Simulation summary

formula	space group	functional	result
AgFeSe$_{2}$	R3m	r2SCAN+rVV10	density 5.62 g cm⁻³; crystal binding energy relative to isolated atoms 3.55 eV atom⁻¹
Co$_{7}$Ga$_{6}$Ge$_{2}$	R-3m	DFT-r2SCAN	modulus of elasticity in shear 80 GPa; Young's modulus of elasticity 207 GPa